Q: What does RPBE give for Ge (space group Fd3̄m) (one-dimensional strain normal to (100), laterally clamped)?
A: The true stress at 1.2% elongation is 1.18 GPa, the true stress at 3% elongation is 2.80 GPa, the true stress at 6% elongation is 5.23 GPa, the true stress at 9% elongation is 7.45 GPa, the true stress at 12% elongation is 9.19 GPa and the true stress at 15% elongation is 10.6 GPa.

Task: estimate the DFT-PBEsol result for tetragonal (P42/nmc) ZrO2 with Al on 6.25% of the cation sites and Ta on 6.25% of the cation sites (stress-free, one quasi-random Zr28Al2Ta2O64 cell) (remark: the same calculation in r2SCAN+rVV10 missed its lab check).
Answer: energy difference from the polar Pca2_1 phase, E − E(Pca2_1) 5.2 meV per formula unit

Q: What does r²SCAN+rVV10 give for an SnS-type monolayer of SnTe (at -2% biaxial strain, relaxed from a polar start) (remark: not checked against measurements)?
A: The in-plane 2D stress along armchair (negative if compressive) is -1.04 N/m and the normal component of the 2D stress tensor along zigzag (tension-positive convention) is -1.43 N/m.

Task: estimate the ωB97X-D3(BJ) result for gaseous ZrCl3 (name: zirconium trichloride).
Answer: zero-point vibrational energy 0.091 eV

Task: estimate the r²SCAN+rVV10 result for tetrakis(tert-butoxo)hafnium adsorbed on a full inhibitor layer of butylphosphonic acid (bound by BuPO3H2 → PC4H10O3* + ½ H2; 5.4 per nm²), less one molecule per cell, on bare W(110) (1.48 nm² cell) (remark: the reference layer relaxed to a lower form).
Answer: nearest-neighbour distance from the molecule's Hf to inhibitor H 3.32 angstrom, height of the precursor Hf atom above the topmost heavy atom of the undisturbed layer 3.0 angstrom and Bader charge of the adsorbate 0.02 e

Task: estimate the optB88-vdW//r²SCAN+rVV10 result for the reaction HfCp(NMe2)3 → C11H22HfN3* + H* (by C-H scission; HfCp(NMe2)3 = (cyclopentadienyl)tris(dimethylamido)hafnium) at a full inhibitor layer of 2,2,6,6-tetramethyl-3,5-heptanedione (enol) (bound by Hthd → C11H19O2* + ½ H2; 1.3 per nm²), less one molecule per cell, on bare copper(111) (A = 1.48 nm² per cell) (remark: not checked against measurements; a product has no bond to the surface, and might desorb; the inhibitors move aside, over an unknown barrier).
Answer: energy change of reaction from isolated reactants to adsorbed products -1.03 eV

Task: estimate the r²SCAN+rVV10 result for phosphorus replacing selenium (P_Se) in alpha-GeSe.
Answer: d_min(P–Ge), q = -1 2.42 angstrom and P displacement from the ideal lattice site, charge state -1 0.12 angstrom

Q: What does r²SCAN-D4//ωB97X-D3(BJ) give for the gas-phase reaction HfCl4 + Si(OH)(OSiH3)3 → Hf(OSi(OSiH3)3)Cl3 + HCl (second reactant: a molecular model of a lone silanol; surface modeled: silica) (remark: not checked against measurements)?
A: The enthalpy of reaction at 298 K is -8.9 kJ mol⁻¹.

Task: estimate the rev-vdW-DF2//r²SCAN+rVV10 result for the reaction (O)2AlMe* + H2O → (O)2Al(OH)* + CH4 (co-reactant's ligand exchange; following O-H* + AlMe3 → O-AlMe2* + CH4 and then O-H* + O-AlMe2* → (O)2AlMe* + CH4; the grafted Al is bonded to one Al, two O and one OH of the surface) on hydroxylated α-Al₂O₃(0001) with 15.3 bridging OH/nm² (A = 1.37 nm² per surface cell) (remark: r2SCAN+rVV10 missed its lab check on barriers; a higher saddle may lie on the way).
Answer: forward reaction barrier from the adsorbed state 1.22 eV, ETS relative to separated reactants 0.58 eV and reverse barrier height with respect to the products in their adsorbed state 1.57 eV

Q: What does optB88-vdW//rev-vdW-DF2 give for a SiH₃ overlayer on the Si-terminated (011) face of IrSi (b < a < c axis setting) (in-plane cell area 1.57 nm²) (remark: not checked against measurements; at best metastable in rev-vdW-DF2)?
A: The adlayer formation energy per adsorbate at 0.6/nm², with gaseous SiH₄ and H₂ as reference states is -1.28 eV, the adlayer formation energy per adsorbate at 5.7/nm², with gaseous SiH₄ and H₂ as reference states is -1.02 eV and the adlayer formation energy per adsorbate at 6.4/nm², with gaseous SiH₄ and H₂ as reference states is -0.93 eV.

Task: estimate the detailed balance with unit sticking on rev-vdW-DF2 result for CH₃NCH₂ adsorbed on the Rh(111) surface (remark: this method missed its lab check on binding energies).
Answer: log10 k_des (s⁻¹) at 200 °C -0.2, log10 k_des (s⁻¹) at 300 °C 2.9 and log10 k_des (s⁻¹) at 400 °C 5.1

Q: What does r²SCAN-D4//ωB97X-D3(BJ) give for the gas-phase dissociative ionization e⁻ + Sc(OMe)3 → Sc(OMe)2⁺ + OCH3 + 2 e⁻ (remark: not checked against measurements)?
A: The minimum energy thermochemically required for the reaction at 0 K is 10.27 eV.

Task: estimate the r²SCAN+rVV10 result for the reaction La-O + H2O → La-OH + H-O of one molecule with one La-O bond in amorphous La2Si2O7 (at one 2.51 Å bond picked as typical, with the attacked La bonded to 7 O, and the leaving O to 1 Si and 2 La at angles of 97° and 136° to the bond, at the transition state) (remark: a learned potential made the glass; other bonds change too).
Answer: Bader atomic charge Q of the attacked lanthanum centre 2.20 e, atoms-in-molecules (AIM) net charge of the leaving oxygen -1.47 e, Bader charge on the O atom of the molecule -1.29 e and transferred-H Bader charge 0.65 e

Q: What does RPBE//rev-vdW-DF2 give for the reaction CH2NH* → CH2N* + H* on Si-terminated MnP-type RhSi(011) (axes b < a < c)?
A: The transition-state energy relative to the adsorbed reactant is 0.90 eV and the TS energy vs. gas-phase reactant is 0.10 eV.

Q: What does RPBE//rev-vdW-DF2 give for the elementary step CHCCHC* + * → CCHCC* + H* on Co(0001)?
A: The transition-state energy relative to the adsorbed reactant is 1.26 eV.

Task: estimate the HSE06 (relaxed in HSE06) result for two H at a single O vacancy site in amorphous In Zn oxide with In and Zn in the atomic ratio 1:1 (remark: a learned potential made the glass; not checked against measurements; a larger cell would probably lower r2SCAN's barrier at most sites).
Answer: standard deviation across sites of the lowest single-step barrier for H₂ formation from two metal-bound H atoms in charge state 0 0.10 eV and SD across sites of the lowest single-hop Ea (2 M–H → M–H + OH, charge state 0) 0.62 eV